orthorhombic zirconium molybdate was studied in HSE06, where its calculated band gap equals 4.6 eV.

The (110) surface of FeIr8 (I4/mmm) (11.4 Å film) was studied in r2SCAN, where its work function equals 5.5 eV.

the (001) rocksalt neptunium nitride surface (9.6 Å thick film) was studied in PBEsol, where its mean distance to the nearest neighbour equals 2.325 Å, its distance between the film's outermost nuclei equals 7.110 Å and its shortest distance between two atoms equals 2.285 Å.

the (110) Ti<sub>2</sub>CrZn surface (P4/mmm) (6.5 Å thick film) was studied in TM, where its density of states within about 0.2 eV of the Fermi level equals 1.468 states/eV per atom.

the (11-20) ordered InAs<sub>0.2</sub>Sb<sub>0.8</sub> surface (R-3m) (4.2 Å thick film) was studied in rev-vdW-DF2 (remark: doubtful: it includes the strain energy of another functional's geometry), where its surface energy equals 0.4 J/m2.

Within PBEsol, an Y<sub>Sc</sub><sup>0</sup> center in YScZn<sub>6</sub> (P4/mmm) (32-site supercell) is found to have a density of states within about 0.4 eV of the Fermi level of 0.291 states/eV per atom.

the (010) Ni<sub>2</sub>SnSb surface (Pbcm) (10.2 Å thick film) was studied in r2SCAN, where its mean distance to the nearest neighbour equals 2.529 Å, its distance between the film's outermost nuclei equals 8.907 Å and its shortest distance between two atoms equals 2.479 Å.

the (100) Na<sub>2</sub>MgSnSe<sub>4</sub> surface (I-4) (10.3 Å thick film) was studied in r2SCAN (remark: doubtful: the cells may differ in a second way, such as a distortion that only some of them made, so their differences needn't come from the stated change), where its surface energy equals 0.4 J/m2.

Within PET-OMat-S (machine-learned potential), the (100) Rh<sub>3</sub>In surface (I4/mmm) (3.9 Å thick film) is found to have a surface energy of 1.6 J/m2.

Within HSE06, an Y<sub>Mg</sub><sup>0</sup> center in MgYHgTl (F-43m) (32-site supercell) is found to have a calculated gap between filled and empty levels of 0.000 eV.

The (001) surface of V11Pt (Immm) (6.2 Å film) was studied in HSE06, where its work function equals 4.9 eV.

Ti<sub>2</sub>TaGe<sub>6</sub> (C222) was studied in r2SCAN, where its elastic Debye temperature equals 476.8 K.

Within HSE06, the (110) Co<sub>4</sub>Pt surface (I4/m) (12.0 Å thick film) is found to have a density of states within about 0.2 eV of the Fermi level of 0.213 states/eV per atom, a spin polarisation near the Fermi level of 11.98 % and a largest spin moment on one atom of 2.426 μB.

Within r2SCAN, HfPtGa (P-62c) is found to have a density of states within about 0.4 eV of the Fermi level of 0.291 states/eV per atom.

ZnSc<sub>2</sub>Ni (P4/mmm) was studied in PBEsol, where its volume equals 17 Å³/atom.

A Ti<sub>Cr</sub> center in MnZnCr<sub>4</sub>S<sub>8</sub> (I-4m2) (sublattice concentration 1/8) was studied in PBEsol, where its net spin moment of the cell equals 10 μB and its largest spin moment on one atom equals 3.707 μB.

Within r2SCAN+D3(BJ), an isolated sheet of digallium pentatelluride (Ga<sub>2</sub>Te<sub>5</sub>) (Cmc2<sub>1</sub>) (2-layer slab) is found to have a mean electron effective mass of 0.23 m_e.

the (100) La<sub>2</sub>Ni<sub>2</sub>Ga surface (P4/mbm) (7.2 Å thick film) was studied in HSE06, where its density of states within about 0.2 eV of the Fermi level equals 0.512 states/eV per atom.

Within optB86b-vdW, a Pb<sub>Sn</sub> center in Zn<sub>2</sub>SnSe<sub>4</sub> (I-4) (sublattice concentration 1/5) is found to have a calculated widest gap near the Fermi level of 0.552 eV and a calculated gap between filled and empty levels of 0.552 eV.

A (110)-oriented film of ordered Mg<sub>0.8</sub>Zn<sub>0.2</sub>Ag (approximately 9 Å thick, with Al on the outermost Mg sites) was studied in HSE12s, where its calculated band gap equals 0.0 eV.

Within vdW-DF2, the (110) Ba<sub>2</sub>CaRuO<sub>6</sub> surface (Fm-3m) (5.9 Å thick film) (remark: not the ground state) is found to have an ionization energy of 3.8 eV.

Within r2SCAN, a neutral Hf vacancy in Hf2Zr5C7 (R-3m) (42-atom cell) is found to have a mean outward shift of the defect site's first shell of neighbours of 0.137 Å and a largest shift of a host atom of 0.144 Å.

Experimentally, bulk NiAl (CsCl structure, Pm-3m) has a band gap of 0 eV (metallic, no gap). Within r2SCAN, the (11-20) surface of NiAl (P3m1) (8.2 Å film) is found to have a calculated band gap of 0.0 eV.

A V<sub>Ru</sub><sup>0</sup> center in MgSc<sub>2</sub>Ru<sub>4</sub>Al (P4/mmm) (32-site supercell) was studied in r2SCAN, where its density of states within about 0.4 eV of the Fermi level equals 0.925 states/eV per atom.

Pd<sub>2</sub>Cu<sub>7</sub>Al<sub>3</sub> (Imm2) was studied in HSE06 (remark: doubtful: it includes the strain energy of another functional's geometry), where its formation energy equals -0.4 eV/atom.

Within r2SCAN, NiAu<sub>4</sub>Sn<sub>10</sub> (R-3m) is found to have a calculated band gap of 0.0 eV.

Within r2SCAN, the (110) Sr<sub>3</sub>Bi<sub>2</sub>O surface (Cmcm) (7.5 Å thick film) is found to have a work function of 2.5 eV.

An isolated sheet of Sn<sub>2</sub>Te<sub>3</sub> (Pnma) (1 monolayer) was studied in HSE06, where its ionization energy equals 5.3 eV.

the (111) La<sub>6</sub>CSb<sub>2</sub> surface (Fm-3m) (17.3 Å thick film) was studied in r2SCAN+D3(BJ), where its surface energy equals 0.8 J/m2.

Within r2SCAN, the (110) zircon-type cerium(IV) silicate surface (4.9 Å thick film) is found to have an electron affinity of 5.8 eV.

Within LDA, a Fe<sub>S</sub><sup>0</sup> center in NaFeS<sub>2</sub>O<sub>8</sub> (C2/m) (36-site supercell) (remark: not the ground state) is found to have a net spin moment of the cell of 17 μB and a largest spin moment on one atom of 4.098 μB.

A V<sub>Sb</sub><sup>0</sup> center in PdSbF<sub>6</sub> (Fm-3m) (32-atom supercell, referenced to the pure elements) was studied in PET-MAD-S 1.6 (machine-learned potential), where its formation energy equals 8.2 eV.